First-principles data

With r2SCAN with HSE06's shift, we obtain for a-(ZnO)₀.₃₃(SnO₂)₀.₂₇(MgO)₀.₂₁(GeO₂)₀.₁₉ (remark: a learned potential made the glass) a refractive index at 633 nm of 1.930.

With r²SCAN, we obtain for a-(La₂O₃)₀.₅₄(Al₂O₃)₀.₄₆ (remark: a learned potential made the glass) a static dielectric constant of 18.0.

Calculations on a-(PbO)₀.₄₈(TeO₂)₀.₅₂ with r²SCAN (remark: a learned potential made the glass) yield a static dielectric constant of 19.8.

With r2SCAN with HSE06's shift, we obtain for a-(In₂O₃)₀.₃₀₇(ZnO)₀.₃₄(SnO₂)₀.₂₂₂(ZrO₂)₀.₁₃₁ (remark: a learned potential made the glass) a refractive index at 633 nm of 2.108.

With r2SCAN with HSE06's shift, we obtain for a-(Nb₂O₅)₀.₃₃₃(PbO)₀.₆₆₇ (remark: a learned potential made the glass) a calculated Tauc gap of 3.85 eV and a refractive index at 633 nm of 2.304.

With r²SCAN, we obtain for a-(Al₂O₃)₀.₃₇(BaO)₀.₃₄₂(SiO₂)₀.₂₁₉(ZrO₂)₀.₀₆₈ (remark: a learned potential made the glass) a static dielectric constant of 9.28.

Calculations on amorphous Al49Hf36Y15 oxide with r²SCAN (remark: a learned potential made the glass) yield a static dielectric constant of 14.2.

With r2SCAN with HSE06's shift, we obtain for a-Ge₂₁Si₂₁Te₂₇Se₃₁ (at.%) (remark: a learned potential made the glass; this method failed a lab check: Tauc gap, between like materials) a calculated Tauc gap of 1.21 eV.